hydroxylated α-cristobalite SiO2(101) (single silanols, 4.9 OH/nm²), band of the O-H stretch of hydrogen-bonded OH bonded to Si (one mode per cell) at the reacting site before the step O-Ru(C5H5)* + HCOOH → O-Ru(O2CH)* + CpH (earlier: RuCp2 binds at O-H and loses Cp as CpH), 1.6 nm² cell by r2SCAN+rVV10 (remark: not checked against measurements) → infrared intensity (per cell, field normal to the surface) 19 km/mol
surface-hydroxylated α-Al2O3(0001) with bridge-bonded OH at an areal density of 15.3 nm⁻², band of the bend of OH bonded to two Al (the highest in wavenumber of 3 such; one mode per cell) at the reacting site before the step O-SiMe3* + AlMe3 → O-AlMe2* + SiMe4 (earlier: SiMe3(NMe2) binds at O-H and loses NMe2 as HNMe2), 1.4 nm² cell by DFT-PBEsol (remark: not checked against measurements; rough, from few k-points) → infrared intensity (per cell, summed over both in-plane directions) 57 km/mol
Ir(111) covered by a quarter monolayer of fcc-hollow O in a (2×2) structure, band of the bend of OH bonded to two Ir (mixed with the bend of CH bonded to two C and Ru; the higher in wavenumber of 2 such; one mode per cell) at the reacting site after the step RuCp2 → C10H9Ru* + H* (RuCp2 dissociates at a C-H bond of a ring), 1.0 nm² cell by DFT-PBEsol (remark: not checked against measurements; the product may have lower forms) → infrared intensity (per cell, field normal to the surface) 3.5 km/mol
Cu(100) with no preadsorbed species, band of the C-H stretch of CH3 bonded to N (2 modes per cell) at the reacting site after the step SiMe3(NMe2) → SiMe3* + NMe2*, 1.0 nm² cell by DFT-PBEsol (remark: not checked against measurements; the product may have lower forms) → infrared intensity (per cell, field normal to the surface) 42 km/mol
(2×1)-reconstructed Si(100) surface with each dimer capped by one NH2 and one H and all NH2 on the same side of the row, band of the Si-N stretch of NH2 bonded to Si (4 modes per cell) at the reacting site before the step N-H* + MoO2Cl2 → N-MoO2Cl* + HCl, 1.2 nm² cell by rev-vdW-DF2 (remark: not checked against measurements) → infrared intensity (per cell, field normal to the surface) 38 km/mol
4H-SiC(0001) with 1 ML of OH atop the surface Si atoms, band of the Si-O stretch of OH bonded to Hf and Si (2 modes per cell) at the reacting site after the step O-H* + HfCl4 → O-HfCl3* + HCl, 1.0 nm² cell by rev-vdW-DF2 (remark: not checked against measurements; an idealized termination; the product may have lower forms) → infrared intensity (per cell, field normal to the surface) 23 km/mol
a-InGaZnO4 surface at a coverage of 6.9 OH/nm², band of the rock of CH3 bonded to Al (the lower in wavenumber of 2 such; 2 modes per cell) at the reacting site before the step O-H* + O-AlMe2* → (O)2AlMe* + CH4 (earlier: AlMe3 monomer binds at O-H and loses Me as CH4), 1.2 nm² cell by DFT-PBEsol (remark: not checked against measurements; one small patch, and a learned potential made the glass) → infrared intensity (per cell, field normal to the surface) 8.2 km/mol
AlN(10-10) fully covered with Al–NH2 and N–H groups (one adsorbate per top-layer Al or N), band of the Al-N stretch of NH2 bonded to Al (mixed with the rock of NH2 bonded to Al; motion of the slab's own bonds; 4 modes per cell) at the reacting site before the step N-H* + Hf(NEtMe)4 → N-Hf(NEtMe)3* + HNEtMe, 0.9 nm² cell by rev-vdW-DF2 (remark: not checked against measurements) → infrared intensity (per cell, field normal to the surface) 63 km/mol
Ru(0001) with no preadsorbed species, band of the skeletal bend at N bonded to two C and Ta (mixed with the Ta-N stretch of N bonded to two C and Ta; rock of CH3 bonded to N; one mode per cell) at the reacting site after the step Ta(NMe2)5 → Ta(NMe2)4* + NMe2*, 1.0 nm² cell by rev-vdW-DF2 (remark: not checked against measurements; the product may have lower forms) → infrared intensity (per cell, field normal to the surface) 6.7 km/mol
β-Si3N4(10-10) with NH2 and NH coverages of 4.5 and 4.5 nm⁻², band of the twist of NH2 bonded to Hf and Si (mixed with the wag of NH2 bonded to Hf and Si; one mode per cell) at the reacting site after the step N-H* + HfCl4 → N-HfCl3* + HCl, 1.3 nm² cell by rev-vdW-DF2 (remark: not checked against measurements; the product may have lower forms) → infrared intensity (per cell, field normal to the surface) 22 km/mol
(001) facet of monoclinic ZrO2 hydroxylated to 7.5 bridging OH sites per nm², band of the O-H stretch of weakly hydrogen-bonded OH bonded to two Zr (one mode per cell) at the reacting site after the step O-H* + MoO2Cl2 → O-MoO2Cl* + HCl, 1.1 nm² cell by rev-vdW-DF2 (remark: not checked against measurements; the product may have lower forms) → infrared intensity (per cell, field normal to the surface) 36 km/mol
pristine β-Ga2O3(010), band of the Si-O stretch of O bonded to two Ga and Si (one mode per cell) at the reacting site after the step SiMe3(NMe2) → SiMe3* + NMe2*, 1.4 nm² cell by r2SCAN+rVV10 (remark: not checked against measurements; the product may have lower forms) → infrared intensity (per cell, field normal to the surface) 23 km/mol
Si0.5Ge0.5(100) decorated with OH on each dimer's Si atom and H on its Ge atom, zigzag along the row, band of the bend of OH bonded to Si (mixed with the Si-O stretch of OH bonded to Si; motion of the slab's own bonds; one mode per cell) at the reacting site before the step O-H* + MoO2Cl2 → O-MoO2Cl* + HCl, 1.2 nm² cell by r2SCAN+rVV10 (remark: not checked against measurements; one random arrangement of the alloy) → infrared intensity (per cell, field normal to the surface) 7.8 km/mol
Mo(110) with no preadsorbed species, band of the C-H stretch of CH3 bonded to N (the lower in wavenumber of 2 such; one mode per cell) at the reacting site after the step SiMe3(NMe2) → SiMe3* + NMe2*, 1.1 nm² cell by DFT-PBEsol (remark: not checked against measurements; the product may have lower forms) → infrared intensity (per cell, field normal to the surface) 2.0 km/mol
(2×1)-reconstructed Ge(100) surface with each dimer capped by one SH and one H and all SH on the same side of the row, band of the rock of CH3 bonded to Si (the highest in wavenumber of 3 such; 3 modes per cell) at the reacting site after the step S-H* + SiMe3(NMe2) → S-SiMe3* + HNMe2, 1.3 nm² cell by r2SCAN+rVV10 (remark: not checked against measurements; the product may have lower forms) → infrared intensity (per cell, field normal to the surface) 90 km/mol
clean Si0.75Ge0.25(001) with the 2×1 reconstruction, band of the scissor of PH2 bonded to Si (one mode per cell) at the reacting site after the step PH3(g) → PH2* + H* (at the two atoms of one dimer (bare Si and bare Si)), 2.4 nm² cell by DFT-PBEsol (remark: not checked against measurements; the product may have lower forms) → infrared intensity (per cell, field normal to the surface) 1.9 km/mol
hydroxylated monoclinic HfO2(-111), with 2.3 terminal OH and 2.3 bridging OH per nm², band of the scissor of CH2 bonded to C and Ga (2 modes per cell) at the reacting site after the step O-H* + GaEt3 → O-GaEt2* + C2H6, 1.3 nm² cell by DFT-PBEsol (remark: not checked against measurements; the product may have lower forms) → infrared intensity (per cell, field normal to the surface) 2.7 km/mol